Calculated properties

TiAg2Au in Fmmm
functional: BEEF-vdW
remark: doubtful: the cell and its end members may not have kept one structure
energy of mixing from TiAu3 and TiAg3 in the I4/mmm structure: -14.09 meV/atom